DFT results

At the HSE06 level, the (111) surface of Ba2MgMoO6 (space group Fm-3m) (ending in half a plane of Mg over BaO3, from the bulk band edges) shows an ionization potential (IP) of 4.85 eV.

At the r2SCAN+rVV10 level, a (11-1)-oriented surface of thallium(I) trithiocarbonate (space group C2/c) (top layer S, then TlS, from the bulk band edges) shows an electron affinity of 3.77 eV.

According to r2SCAN, the (001) surface of Y2MoO6 (space group P42/mnm) (ending in Y over 2 O, from the bulk band edges) has an electron affinity of 1.87 eV.

At the r2SCAN+U+rVV10 level, the (11-1) surface of FeI2 (space group C2/m) (ending in I over Fe) shows an energy of filled surface states above the top of the valence band of 0.22 eV and a mean of the two principal surface stresses (tension positive) of 0.3 N/m.

According to HSE06, the complex formed by molybdenum-site titanium and sulfur-site nitrogen in molybdenite (molybdenum disulfide) (space group P6_3/mmc) has a binding energy for (N_{S}-Ti_{Mo})[−] formed from N_{S}[0] + Ti_{Mo}[−] (> 0 is attractive) of 0.31 eV and a binding energy for (N_{S}-Ti_{Mo})[2−] formed from N_{S}[−] + Ti_{Mo}[−] (> 0 is attractive) of -0.28 eV.

At the r2SCAN level, a random alloy of Cu2Hg0.25Fe0.75SiS4 (space group Pmn2_1) shows a site-averaged size of the atomic-sphere spin moment on iron of 3.22 μB.

According to HSE06, a random alloy of Sb0.533Bi1.467Te3 (space group R-3m) has a calculated bandgap bowing coefficient b of 0.17 eV.

At the r2SCAN+rVV10 level, BaSr3Ir (space group P21) shows an exfoliation energy (E_exf) of 41.1 meV/Å², an energy of exfoliation of 215 meV atom⁻¹, a Fermi-level DOS of the isolated layer of 0.69 per eV per atom, a monolayer work function of 2.48 eV and a monolayer thickness t (top to bottom atomic plane) of 6.64 Å.

At the r2SCAN level, a random alloy of Cu0.875Mg0.125WO4 (space group P2/c) (remark: The cell didn't keep the structure that is given, since it was strained by 7%, so its values are those of a distorted form) shows an average length of the magnesium–oxygen bonds in this structure of 2.13 Å and an average length of the copper–oxygen bonds in this structure of 2.11 Å.

According to r2SCAN, a (100)-oriented surface of beta-antimony trioxide (top layer Sb, then O, from the bulk band edges) has an electron affinity of 2.61 eV.

According to r2SCAN+rVV10 with HSE06 band edges, Ag on In's site in Ag2InAlTe4 (space group I-4) (remark: further charges may be stable) has a charge-state transition level (2−/−) referenced to the VBM of 0.89 eV and a charge-state transition level (2−/−) under the CBM of 0.64 eV.

According to HSE06, the (010) surface of InGaAlSb3 (space group Imm2) (ending in InGaAlSb3 over InGaAlSb3, from the bulk band edges) has an ionization potential (IP) of 4.89 eV.

According to r2SCAN with HSE06 band edges, a hydrogen interstitial defect in strontium oxide (SrO3) (space group Aea2) (in equilibrium with the host's decomposition products) has a formation energy in the +1 charge state with the Fermi level at the valence band maximum of 0.99 eV, a formation energy in the 0 charge state with the Fermi level at the valence band maximum of 0.52 eV and a formation energy in the -1 charge state with the Fermi level at the valence band maximum of 1.33 eV.

At the HSE06 level, the (11-26) surface of Li7NbO6 (space group R3) (ending in O over LiO, from the bulk band edges) shows an electron affinity of 0.74 eV.

At the r2SCAN with HSE06 band edges level, the nitrogen self-interstitial in disilicon dinitride oxide (space group Cmc2_1) shows a charge-state transition level (0/+) referenced to the VBM of 1.01 eV, a charge-state transition level (0/+) under the CBM of 5.59 eV, a charge-state transition level (−/0) referenced to the VBM of 3.35 eV, a charge-state transition level (−/0) under the CBM of 3.26 eV, a charge-state transition level (3−/−) referenced to the VBM of 4.46 eV and a charge-state transition level (3−/−) under the CBM of 2.15 eV.

At the HSE06 level, a hydrogen interstitial defect in zirconium titanium oxide (Zr5Ti7O24) (space group Pc) shows a charge-state transition level (0/+) referenced to the VBM of 4.03 eV and a charge-state transition level (0/+) under the CBM of 0.81 eV.

At the DD-RSH-CAM level, a tin-on-sulfur antisite defect in strontium tin sulfide (Sr2SnS4) (space group Ama2) (multiplicity 8, Wyckoff letter c, fractional position 0.05, 0.27, 0.16) (remark: further charges may be stable) shows a charge-state transition level (−/0) referenced to the VBM of 2.93 eV, a charge-state transition level (−/0) under the CBM of 1.39 eV, a charge-state transition level (2−/−) referenced to the VBM of 3.60 eV and a charge-state transition level (2−/−) under the CBM of 0.72 eV.

According to r2SCAN, a neutral iron-site vacancy in niobium iron germanide (NbFe6Ge6) (space group P6/mmm) (iron-rich environment) has an energy of formation of 0.46 eV.

According to HSE06, terbium-site magnesium in M-terbium tantalate (remark: further charges may be stable; 4f levels left out) has a charge-state transition level (−/3+) referenced to the VBM of 0.99 eV and a charge-state transition level (−/3+) under the CBM of 4.72 eV.

At the r2SCAN with HSE06 band edges level, oxygen-site fluorine in Ti2Sm2O5S2 (space group I4/mmm) (on the 8g position, fractional coordinates 0, 0.5, 0.1) (remark: further charges may be stable) shows a no. of unpaired electrons for defect charge +1 of 0.00 and a no. of unpaired electrons for defect charge 0 of 1.

At the r2SCAN with HSE06 band edges level, selenium-site fluorine in copper indium zirconium selenide (CuInZrSe3) (space group Cmcm) (frac. coords [0, 0.37, 0.05], Wyckoff symbol 8f) shows a charge-state transition level (0/+) referenced to the VBM of 0.79 eV and a charge-state transition level (0/+) under the CBM of 0.00 eV.

According to r2SCAN with HSE06 band edges, S vacancy in MgZnSeS (space group P3m1) (in the growth that favours it most) (remark: further charges may be stable) has a defect formation energy at mid-gap of 0.94 eV.

According to r2SCAN with HSE06 band edges, a tantalum-site vacancy in Ta6Sr3Si4O26 (space group P-62m) (under the most favorable growth conditions for the defect) (remark: further charges may be stable) has a formation energy in the +3 charge state with the Fermi level at the valence band maximum of 3.13 eV, a formation energy in the +2 charge state with the Fermi level at the valence band maximum of 4.18 eV, a formation energy in the +1 charge state with the Fermi level at the valence band maximum of 6.53 eV, a formation energy in the 0 charge state with the Fermi level at the valence band maximum of 7.53 eV, a formation energy in the -1 charge state with the Fermi level at the valence band maximum of 9.80 eV and a formation energy in the -2 charge state with the Fermi level at the valence band maximum of 12.09 eV.

At the HSE06 level, the complex formed by a copper interstitial defect and silicon-site magnesium in α-quartz silica (remark: the host may rearrange around Mg_Si–Cu_i(-3); Mg_Si–Cu_i(-3) may not be converged; Mg_Si–Cu_i can rearrange into a lower defect) shows a charge-state transition level (3−/−) referenced to the VBM of 7.55 eV and a charge-state transition level (3−/−) under the CBM of 0.24 eV.

At the r2SCAN with HSE06 band edges level, a copper-on-calcium antisite defect in calcium copper oxide (CaCu2O4) (space group I4_1/a) shows a charge-state transition level (−/0) referenced to the VBM of 1.98 eV and a charge-state transition level (−/0) under the CBM of 0.29 eV.

According to r2SCAN with HSE06 band edges, a potassium-site vacancy in KH4F5 (space group I4_1/a) (under the most favorable growth conditions for the defect) (remark: further charges may be stable) has a defect formation energy at mid-gap of -0.10 eV.

According to r2SCAN, a dilute Sb solute in Ti-In compound Ti2In5 (space group P4/mbm) (remark: it replaces In) has a solution enthalpy at the solid solubility limit of 0.38 eV and a relaxation volume ΔV_rel of 0.1 Å³ per solute atom.

According to r2SCAN, a (10-11)-oriented surface of hexagonal lithium peroxide (space group P6_3/mmc) (top layer half a plane of Li, then Li and O) has a specific surface energy of 0.89 J/m2.

At the r2SCAN with HSE06 band edges level, a nickel interstitial defect in tungsten trioxide (space group P2_1/c) (under the most favorable growth conditions for the defect) shows a defect formation energy at mid-gap of -1.43 eV.

At the PBE0 level, the complex formed by hafnium-site strontium and hafnium-site aluminum in hafnium oxide (space group Pca2_1) (remark: the host may rearrange around Al_Hf–Sr_Hf(-1)) shows a binding energy for (Al_{Hf}-Sr_{Hf})[−] formed from Al_{Hf}[−] + Sr_{Hf}[0] (> 0 is attractive) of 1.49 eV.

At the HSE06 level, the complex formed by the oxygen self-interstitial and gallium-site tin in monoclinic gallium oxide (remark: Sn_Ga–O_i(+1) is lower with its parts further apart) shows a charge-state transition level (+/2+) referenced to the VBM of 1.08 eV, a charge-state transition level (+/2+) under the CBM of 3.10 eV, a charge-state transition level (−/+) referenced to the VBM of 2.64 eV and a charge-state transition level (−/+) under the CBM of 1.55 eV.

According to r2SCAN+rVV10, a (100)-oriented surface of Ba2OTe (space group P4/nmm) (top layer Ba2OTe, then Ba2OTe) has an energy of filled surface states above the top of the valence band of 0.29 eV and a mean of the two principal surface stresses (tension positive) of 0.8 N/m.